Computed values

Formula	Symmetry	Theory	Result
ZnRh$_5$S$_8$	F$\bar{4}$3m, cubic	hybrid DFT (HSE06)	calculated band gap E$_g$ 0.85 eV
ScCuAs2	I4/mmm	DFT (r2SCAN)	As 4p PDOS per atom integrated over occupied states 3.8; occupied As 4p band centre relative to E$_F$ -3.62 eV
MoPd$_{12}$Au$_3$	P4/mmm, tetragonal	DFT (r2SCAN)	heat of formation -0.07 eV per atom
C$_{14}$H$_{16}$F$_2$O$_2$	P$\bar{1}$, triclinic	r²SCAN+rVV10	d$_{NN}$(H–O) 0.98 angstrom; d$_{NN}$(C–H) 1.08 angstrom; C–C nearest-neighbor distance 1.33 angstrom; d$_{NN}$(C–F) 1.37 angstrom; d$_{NN}$(C–O) 1.41 angstrom
CoMnSeO$_6$	C2/c, monoclinic	r²SCAN+U	Co 3d PDOS per atom integrated over occupied states 7.1; band center ε_3d − E$_{VBM}$ of occupied Co states -2.51 eV; Mn 3d PDOS per atom integrated over occupied states 4.9; band center ε_3d − E$_{VBM}$ of occupied Mn states -3.87 eV; Se 4p PDOS per atom integrated over occupied states 1.4; band center ε_4p − E$_{VBM}$ of occupied Se states -7.28 eV
potassium cyanide	Cc, monoclinic	DFT (r2SCAN)	C$_{46}$ 4.8 GPa
Sr$_2$MgPd$_2$	C2/m, monoclinic	DFT (r2SCAN)	N_4d(E$_F$) of Sr in states/(eV·Sr atom) 0.46; N_4d(E$_F$) of Pd in states/(eV·Pd atom) 0.11
Pt3BBi	C2/m	DFT (r2SCAN)	V$_{zz}$ at the B nucleus 0.45 ×10²¹ V/m²; quadrupole asymmetry parameter for boron 0.74; modulus of the boron nuclear quadrupole coupling e²Qq/h 0.441 MHz; frequency of the uppermost B NQR line 0.240 MHz; V$_{zz}$ at the Bi nucleus 33.4 ×10²¹ V/m²; quadrupole asymmetry parameter for bismuth 0.70
Mg2FePd9	P4/mmm	DFT (r2SCAN)	cell volume per atom 14.9 Å³/atom
BaRh$_2$O$_6$	P$\bar{3}$1m, trigonal	DFT (r2SCAN)	d$_{NN}$(Rh–O) 1.94 angstrom; d$_{NN}$(Ba–O) 2.69 angstrom
SrCaCd$_2$Pb$_2$	P3m1, trigonal	DFT (r2SCAN)	average Bader volume of Sr 20.9 Å³; average Bader volume of Ca 16.1 Å³; average Bader volume of Cd 28.8 Å³; average Bader volume of Pb 40.2 Å³
Ag$_3$SF	P2$_1$/c, monoclinic	r²SCAN shifted to the HSE06 gap	n (λ = 589 nm, E nearly ⊥ bc) 3.19; index of refraction for b-polarized light (589 nm) 3.40; refractive index at 589 nm at 4° to the c axis 3.60
LaPd2AlSn	P4/nmm	DFT (r2SCAN)	lightness (L*) 81; CIELAB a* -1; yellowness (b*) 19; C* 19
RbKAsH	Cm	r²SCAN+rVV10	V$_{zz}$ at the Rb nucleus 1.12 ×10²¹ V/m²; quadrupole asymmetry parameter for rubidium 0.46; modulus of the rubidium nuclear quadrupole coupling e²Qq/h 3.61 MHz; frequency of the uppermost Rb NQR line 1.87 MHz; V$_{zz}$ at the K nucleus 1.38 ×10²¹ V/m²; quadrupole asymmetry parameter for potassium 0.19
Sc$_2$ZrPdCu$_2$Al$_3$	Amm2, orthorhombic	DFT (r2SCAN)	V$_{zz}$ at the Cu nucleus -2.25 ×10²¹ V/m²; quadrupole asymmetry parameter for copper 0.90; modulus of the copper nuclear quadrupole coupling e²Qq/h 12.0 MHz; frequency of the uppermost Cu NQR line 6.74 MHz
Pd5In2Bi	I4/mmm	DFT (r2SCAN)	DOS at the Fermi level (SOC included) 0.38 per eV per atom